DFT results

A Zn atom (neighbours O at 1.90, 1.97 and 2.10 Å; H at 1.62 Å; nearest metal Zn at 2.83 Å; 1.62 Å from the defect) at an O vacancy holding two H (charge 0; as two H on metals; the missing O was bonded to 3 Zn; nearest metals Zn at 1.6 Å, Zn at 2.1 Å, Zn at 2.3 Å, Zn at 3.1 Å and In at 3.7 Å) in amorphous InGaZnO4 (cooled at 270 K/ps) was studied in r²SCAN (remark: such values missed their lab check; a learned potential made the glass), where its C_Q(⁶⁷Zn) equals 19.8 MHz and its asymmetry parameter η of the electric field gradient tensor equals 0.24.
Within LAK on r2SCAN geometries, a Zn atom (bonded to 4 O at 1.97 to 2.00 Å) (the higher in coupling of 2 such) in amorphous In-Zn oxide (In:Zn = 1:3) (defect-free, quenched sample 1) (remark: such values missed their lab check; a learned potential made the glass) is found to have a C_Q(⁶⁷Zn) of 13.4 MHz.
A Zn atom (bonded to 4 O; 2.42 Å from the defect) at interstitial H (charge +1; as a hydroxyl; nearest metals Zn at 2.3 Å, Zn at 2.4 Å, Zn at 2.5 Å, Zn at 2.6 Å and In at 2.7 Å) in amorphous 1:1:4 indium-gallium-zinc oxide was studied in r²SCAN (remark: such values missed their lab check; a learned potential made the glass), where its C_Q(⁶⁷Zn) equals 11.6 MHz and its asymmetry parameter η of the electric field gradient tensor equals 0.30.
A Zn atom (bonded to 4 O at 1.97 to 2.02 Å) in amorphous In-Ga-Zn oxide (In:Ga:Zn = 1:4:1) (defect-free, quenched sample 2) was studied in HSE06 on r2SCAN geometries (remark: such values missed their lab check; a learned potential made the glass), where its C_Q(⁶⁷Zn) equals 18.9 MHz.
Within HSE06 on r2SCAN geometries, a Zn atom (bonded to 4 O at 1.98 to 2.08 Å) in amorphous In-Ga-Zn oxide (In:Ga:Zn = 2:1:3) (defect-free, quenched sample 1) (remark: such values missed their lab check; a learned potential made the glass) is found to have a C_Q(⁶⁷Zn) of 17.3 MHz.
Within r²SCAN, a Zn atom (neighbours O at 1.97, 2.08 and 2.09 Å; H at 1.56 Å; nearest metal Ga at 2.97 Å; 1.56 Å from the defect) at interstitial H (charge -1; as H on metal; nearest metals Zn at 1.6 Å, Ga at 2.4 Å, Zn at 2.8 Å, Zn at 2.9 Å and Zn at 3.0 Å) in amorphous 1:3:6 indium-gallium-zinc oxide (remark: such values missed their lab check; a learned potential made the glass; usually not the lowest form at this charge) is found to have a C_Q(⁶⁷Zn) of 27.9 MHz and an asymmetry parameter η of the electric field gradient tensor of 0.80.
Within r²SCAN, a Zn atom (bonded to 5 O; to 4 O without the defect; 3.04 Å from the defect) at interstitial H (charge -1; as a hydroxyl; nearest metals Ga at 2.5 Å, Ga at 2.6 Å, Zn at 2.7 Å, Zn at 2.7 Å and Zn at 3.0 Å) in amorphous 2:1:2 indium-gallium-zinc oxide (remark: such values missed their lab check; a learned potential made the glass; it may ionize in a larger cell; metals trap two of the electrons, and in HSE06 such forms are almost never as stable as charge +1; includes a lasting rearrangement of the glass) is found to have a C_Q(⁶⁷Zn) of -23.2 MHz and an asymmetry parameter η of the electric field gradient tensor of 0.31.
A Zn atom (bonded to 4 O at 1.92 to 2.04 Å) in non-crystalline In-Zn oxide of metal composition In:Zn = 1:5 (pristine structure from quench run 1) was studied in r²SCAN (remark: such values missed their lab check; a learned potential made the glass), where its C_Q(⁶⁷Zn) equals -21.0 MHz and its asymmetry parameter η of the electric field gradient tensor equals 0.42.